Calculated properties

We ran HISS on V_O near the a-La₂O₃/a-SiO₂ interface (3.1 Å from interface 1 in a-La₂O₃, coordinated by 4 La) (remark: one site in one model; one charge is only metastable; the glass itself may hold the carrier; not converged with the cell's size; a charge may be bound only by the small cell; the same calculation in HSE06 missed its lab check) and found that its ε(-1/-2) − E_VBM, a-La₂O₃ is 5.40 eV. We ran HSE06 on O-deficient site (V_O) with 2 H added, close to the a-La₂O₃/a-HfO₂ interface (in the amorphous HfO₂, 0.5 Å away from interface 1) (remark: one site in one model; the glass itself may hold the carrier; this method missed its lab check) and found that its ε(0/-2) − E_VBM, a-La₂O₃ is 4.27 eV.